Simulation summary

crystal; symmetry; system; method; remark; result
C; Fd-3m; interstitial O, charge 0, C2 symmetry, atom: the defect's O, with 2 C as neighbours; r²SCAN; -; "Einstein frequency along the stiffest axis (all other atoms fixed) 1582 1/cm; ν̃_E (intermediate-stiffness axis, all other atoms fixed) 760 1/cm; Einstein-oscillator wavenumber ν̃_E for one atom vibrating along its axis of smallest force constant in an otherwise rigid lattice 307 1/cm"
Ge(111)-H surface; -; "reaction SiHCl3(g) + H* → SiHCl2* + HCl(g) (exchange with a surface group; the two bonds swap partners) at a surface Ge atom, 1.25 nm² cell"; HSE06-D3(BJ)//r2SCAN+rVV10; not checked against measurements; "activation barrier relative to the adsorbed state 1.95 eV; relative energy of the transition state (zero = separated reactants) 1.55 eV; activation energy of the reverse reaction starting from the adsorbed products 1.59 eV; overall barrier height, largest energy difference between any state and a later, higher one, counting desorption 1.95 eV"
SiH₂* decomposition to SiH* + H* on the Si termination of C49-TiSi₂(021) in the a < c < b cell setting; -; -; r2SCAN+rVV10//rev-vdW-DF2; the same calculation in rev-vdW-DF2 missed its lab check; energy barrier for the surface reaction from the adsorbed initial state 0.33 eV
one Sb atom on free-standing pristine monolayer 1T-SnS2; -; -; HSE06+rVV10 on r2SCAN+rVV10 geometries; not checked against measurements; "out-of-plane migration barrier through the layer from the landing site 3.01 eV; Eb for penetration through the sheet, from the most stable site 3.26 eV"
bare Cu(111); -; tris(dimethylamino)silane adsorbed, 0.88 nm² cell; r2SCAN+rVV10; -; "difference in cell dipole moment, after minus before adsorption (positive if its positive end points outward) 0.97 e Å; adsorption-induced change in work function, ΔW -1.97 eV; zero-point vibrational energy correction to E_ads 0.01 eV; harmonic-limit adsorption entropy at 250 °C, 1 bar -210 J/(mol K)"
hydrogen-terminated 4H-SiC(0001) surface with one H bonded to each topmost Si; -; reaction Si-H* + Ru(EtCp)2 → Si-Ru(EtCp)* + EtCpH (Ru(EtCp)2 = bis(ethylcyclopentadienyl)ruthenium), 0.98 nm² cell; r2SCAN+rVV10; "this method missed its lab check on barriers; a lower path may exist; on the hexagonally stacked one of this polytype's two terraces; the saddle covers only part of the step; the saddle may be that of another motion"; ΔETS (vs. separated reactants) 2.76 eV
ZrSiO4; I41/amd; vacancy of Si, in its lowest form at each charge; HSE06; "a doubtful state; not checked against measurements"; "(1-/4-) transition level above the valence band 2.97 eV; dε(-1/-4)/dP, referenced to the VBM 22 meV/GPa; pressure coefficient of EC − ε(-1/-4) 6 meV/GPa"
α-TeO2; P41212; interstitial Li; HSE06; this charge state isn't settled; r_min(Li–O), charge state q = -1 1.93 Å